Simulation summary

Ca₃BN₃ (P4/mmm, tetragonal), bands: hse06, direction: fastest, kelvin: 300, field: 100, length: 50
functional: ensemble Monte Carlo (on r²SCAN's valleys corrected by HSE06)
electron v_d,max: 1.79 10⁷ cm/s
E-field to attain 90% of max. electron velocity: 270 kV/cm
electric field at peak electron drift velocity: 400 kV/cm
relative decrease in electron velocity between the peak-velocity field and twice that field: 23 %
electron drift velocity at 100 kV/cm: 0.94 10⁷ cm/s
mean electron energy ⟨E⟩ (F = 100 kV/cm): 0.053 eV

ordered Cd₀.₂₅Zn₀.₇₅S (P4̄3m, cubic), bands: hse06, direction: fastest, kelvin: 300, field: 100, length: 50
functional: ensemble Monte Carlo (on r²SCAN's valleys corrected by HSE06)
electron v_d,max: 1.92 10⁷ cm/s
E-field to attain 90% of max. electron velocity: 55 kV/cm
electric field at peak electron drift velocity: 70 kV/cm
relative decrease in electron velocity between the peak-velocity field and twice that field: 35 %
electron drift velocity at 100 kV/cm: 1.60 10⁷ cm/s
mean electron energy ⟨E⟩ (F = 100 kV/cm): 0.907 eV